Po3SSr4 in Pm-3m, No. 221 / PBEsol+SOC / E_form: -1.46 eV atom⁻¹
CGe3Si2 in P3m1, No. 156, +1% isotropic strain within the (10-10) plane / SG4 / volume: 18.1 Å³/atom